* GeSi7 (P-43m): HSE06 with spin-orbit coupling valence-band-edge valley splitting calculated with HSE06 0.000 meV, difference between the minimum direct gap and the fundamental gap (HSE06+SOC) 0.00 eV